First-principles data

Within PBEsol + Kubo-Greenwood, antisite disorder in Ru₂Al₃ (I4/mmm, no. 139) (order parameter η = 0.90 (η = 1 ordered, η = 0 random), parallel initial spins, ions fixed at their sites, isotropic average over directions) (remark: not checked against measurements; relaxed without spin) is found to have a residual resistivity of one spin channel alone (spin parallel to the starting moments) of 400 μΩ cm and a residual resistivity of one spin channel alone (spin antiparallel to the starting moments) of 420 μΩ cm.